First-principles data

crystal & symmetry & system & functional & remark & energy of substitution [eV] \\
\hline
rock salt zinc oxide & Fm-3m & Zn-site Cu, 1 out of 16 & WC & doubtful: it includes the strain energy of another functional's geometry & 2.32 \\
SrCu2Sb2 & Cmme & Si substituting for Sb (5-fold site), 1 in 12 & DFT (r2SCAN) & - & 0.59 \\
MgZn2-type HfAl2 & - & Hf-site Ta, 1 out of 12 & SevenNet-0 (machine-learned potential) & - & 0.54 \\
pyrite-type gold diantimonide & - & Sb-site Ge, 1 out of 16 & optB88-vdW & doubtful: it includes the strain energy of another functional's geometry & 0.25 \\
HfTiO4 (hafnium titanate) & I-4m2 & Ti-site Ga, 1-in-5 doping, with -1.6% equibiaxial strain parallel to (001) & DFT-PBEsol & - & 6.00 \\
CoNi3Al4 & P4/mmm & Rh substituting for Co, 1 in 4 & DFT-PBEsol & - & -0.80 \\
GeSi3 & R3m & Ge-site Al, 1 out of 7 & DFT-PBEsol & doubtful: it includes the strain energy of another functional's geometry & 0.93 \\
Mg2SSe & P-4m2 & I substituting for Se, 1 in 8 & DFT (r2SCAN) & doubtful & 2.54 \\
Ta3Nb3C2B4 & P-3m1 & P substituting for C, 1 in 6 & DFT (r2SCAN) & - & 0.68 \\
BaSrF2I2 & P21/m & F-site S (next to 1 Ba, 2 F and 2 Sr), 1 out of 8 & DFT-PBEsol & - & 5.18 \\
BC8 germanium & - & substitutional As, 1 out of 32 & MACE-MPA-0 (machine-learned potential) & - & -0.17 \\
CdZn5O6 & P3m1 & Zn-site Fe (site 1 of 5), 1 out of 15 & DFT-PBE & - & 0.77 \\